Formula; Space group; System; Functional; Remark; Result
Be2 Ca1 N2; I4/mcm; -; r²SCAN; -; "shear modulus 70 GPa; elastic modulus 176 GPa"
C15 CaNi₂; Fd-3m; -; r²SCAN; -; "r2SCAN full-QHA average linear CTE at 300 K 15.9 ppm/K; proportion of the positive part of the thermal expansion coefficient α at 300 K cancelled by phonons with Grüneisen parameter γ < 0, from the r2SCAN functional 0.00 %"
Ag2Cd3Cl8; C2/m; -; r2SCAN+rVV10; -; formation enthalpy -1.18 eV atom⁻¹
Mn15 Ni16 Sn1(111); Fm-3m; -; r²SCAN; -; surface energy 2.04 J/m^2
Ba2La4CuPtO10; Cmmm; -; r2SCAN+U; -; formation enthalpy -2.97 eV atom⁻¹
Ba1 O6 Sr1 Ti2; I4mm; -; r2SCANh; -; formation enthalpy -3.45 eV atom⁻¹
F5 Li2 Nb1 O1; Cm; -; r2SCAN+rVV10; -; computed VBM–CBM gap 4.76 eV
ordered MgTe₀.₇₅Se₀.₂₅; Pm-3m; -; r²SCAN; -; magnetic moment 0.00 Bohr magnetons per atom
Fe4 La1 O12 Sm3; Pm; -; r2SCAN+U; -; "density ρ 7.05 g/cm^3; energy relative to competing phases 5 meV per atom"
Cu4 Hf3 Si2; P-62m; hydrogen at an interstitial site (Hᵢ); GGA-PBEsol; -; "binding energy of a single interstitial H atom 0.14 eV; lattice volume expansion due to a single hydrogen interstitial 1.8 Å³; total magnetic moment of the cell with one extra H atom relative to the pristine cell 0.00 μB"
La1 S3 Sb1; P2₁/c; -; r2SCAN+rVV10; -; bulk modulus 30 GPa
Zr3AuN; Cmcm; -; r²SCAN; -; bulk modulus 163 GPa
Mn4Fe3Al; Immm; -; r²SCAN; -; electronic density of states at the Fermi level N(EF) 0.531 per eV per atom
Er5 Ge1 S4(310); I4/m; -; r²SCAN; on (310), N next to Er, H to Er and Ge; "r2SCAN activation energy for dissociation of adsorbed NH₃ 1.05 eV; kinetic barrier to dissociative adsorption of NH₃ gas with the r2SCAN meta-GGA 0.10 eV; r2SCAN energy of NH₃ fragments coadsorbed on neighboring sites -0.44 eV; r2SCAN saddle-point energy for NH₃ dissociation 0.096 eV"
Sc6Pt5; Immm; (112) surface; r2SCAN+rVV10; -; workfunction 3.41 eV
Ba3 O9 Ti1 W1 Zn1; P6₃mc; -; HSE; -; "ε∞ 4.11; frequency of the lowest-lying optic mode at the zone centre 43 cm^-1; highest optical phonon frequency for q → 0 including the nonanalytic term 851 cm^-1"